Simulation summary

According to r2SCAN+rVV10, C20H18Cl4N8Pd2 (P-1, No. 2) has an average Bader charge of Pd of 0.78 e, an average Bader charge of C of 0.24 e, an average Bader charge of N of -0.81 e, an average Bader charge of H of 0.13 e and an average Bader charge of Cl of -0.56 e. At the HSE06 level, NaScAs2O7 (C2, No. 5) shows a theoretical minimum direct band gap of 5.90 eV and a theoretical band gap including spin-orbit coupling of 5.86 eV. According to r2SCAN, Sc2InS (R-3m, No. 166) has a Sc-site V_zz of 0.22 ×10²¹ V/m², a η of the EFG at Sc of 0.00, a Sc NQCC (absolute value) of 1.18 MHz, a highest Sc NQR frequency of 0.252 MHz, an In-site V_zz of -26.0 ×10²¹ V/m² and a η of the EFG at In of 0.00. According to r2SCAN+U+rVV10, AgMnCl5 (Cc, No. 9) has a per-atom electron population of the occupied Ag(4d) states of 9.5, a mean energy of the filled silver 4d states measured from the valence band edge of -3.14 eV, a per-atom electron population of the occupied Mn(3d) states of 5.1, a mean energy of the filled manganese 3d states measured from the valence band edge of -3.80 eV, a per-atom electron population of the occupied Cl(3p) states of 5.4 and a mean energy of the filled chlorine 3p states measured from the valence band edge of -2.27 eV. At the r2SCAN level, ZrMnAs2 (P4/nmm, No. 129) shows a 450 nm reflectance of 48 %, a 550 nm reflectance of 50 %, a 633 nm reflectance of 57 % and a 650 nm reflectance of 57 %. According to r2SCAN, Ba3PtAg (Cmmm, No. 65) has a ħω_p (intraband, unscreened) of 1.65 eV, a smallest eigenvalue of the unscreened plasma frequency tensor of 1.52 eV, an energy of the lowest-lying plasmon of 2.75 eV, a width of the transparent window on the high-energy side of the plasmon of 0.00 eV, a plasmonic FOM (−Re ε/Im ε) at 633 nm of 0.52 and a solar absorptivity of the opaque material of 50 %. According to r2SCAN+rVV10, thorium tritelluride (ThTe3) (P2_1/m, No. 11) has an effective hole mass along a direction 25° from the a axis of 0.88 mₑ, a m_h* along b of 1.2 mₑ and a [101] hole mass of 1.8 mₑ. According to r2SCAN, Hf4NiCuP2 (Pm) has an optical dielectric constant (real part, 633 nm) of 3.6 and an Im(ε) at 633 nm of 13. At the r2SCAN level, Ba2PdGa2 (C2/m, No. 12) shows a ħω_p (intraband, unscreened) of 2.95 eV, a smallest eigenvalue of the unscreened plasma frequency tensor of 1.84 eV, an energy of the lowest-lying plasmon of 9.75 eV, a plasmonic FOM (−Re ε/Im ε) at 633 nm of 0.42, a solar absorptivity of the opaque material of 43 % and a visible transmittance T_vis at a film thickness of 10 nm of 38 %. At the r2SCAN+rVV10 level, RaGdCl5 (C2/c, No. 15) shows a formation energy of -2.83 eV/atom. According to HSE06, SrFeF5 (Immm, No. 71) has a magnitude of the largest Fe magnetic moment within atomic spheres of 4.09 Bohr magnetons and a magnitude of the largest F magnetic moment within atomic spheres of 0.11 Bohr magnetons. At the r2SCAN level, TmAuAl (Pnma, No. 62) shows an elastic stiffness C44 of 75.5 GPa, an elastic stiffness C55 of 41.8 GPa and an elastic stiffness C66 of 47.4 GPa.